Calculated properties

According to r²SCAN+rVV10, the etch step (*N)2(*NH)SiCl + H2O(g) → (*N)2(*NH)Si(OH) + HCl(g) (H2O replacing Cl) on β-phase Si3N4 (0001) surface functionalized with NH2 at 6.0 groups/nm² and NH at 6.0 groups/nm² (1.50 nm² supercell) (remark: not checked against measurements) has an adsorption energy before reaction (negative if bound) of -0.44 eV, a reaction energy (from the separated reactants to the separated products) of 0.02 eV, a reaction energy (from the separated reactants to the separated products, at the best site found) of -0.31 eV and a reaction energy (from the separated reactants to the adsorbed products, before desorption) of -0.29 eV.

At the HSE06-D3(BJ)//r²SCAN+rVV10 level, the reaction In(CH3)3(g) → In(CH3)2* + CH3* (dissociative adsorption; the two halves go to the two atoms of one dimer) at whichever two nearby dimer atoms give the lowest path (bare Si and bare Si) on clean Si(001)-(2×1) surface (2.36 nm² surface cell) (remark: not checked against measurements) shows an adsorption energy before reaction (negative if bound) of -1.04 eV.

At the r²SCAN+rVV10 level, the reaction B-O-H* + SiH3(NiPr2) → B-O-SiH3* + HNiPr2 (next cycle's ligand exchange; following O-H* + BCl3 → O-BCl2* + HCl and then O-BCl2* + H2O → O-BCl(OH)* + HCl and then O-BCl(OH)* + H2O → O-B(OH)2* + HCl; the grafted B is bonded to one O of the surface) on (101) face of α-cristobalite (SiO2) bearing 4.9 single silanols (≡Si–OH) per square nanometre (1.63 nm² surface cell) (remark: not checked against measurements) shows an adsorption energy before reaction (negative if bound) of -0.78 eV, a reaction energy (from the separated reactants to the separated products) of -0.55 eV, a reaction energy (from the separated reactants to the adsorbed products, before desorption) of -0.95 eV and a desorption energy of the gaseous product of 0.40 eV.

At the RPBE//r²SCAN+rVV10 level, the etch step (*Ge)3Ge• + BCl3(g) → (*Ge)3GeCl + BCl2(g) (the dangling bond taking Cl from BCl3) on Ge(111):H (1 H per top Ge) (1.25 nm² supercell) (remark: not checked against measurements; a state is metallic, and so sensitive to the k-mesh) shows an adsorption energy before reaction (negative if bound) of 0.11 eV.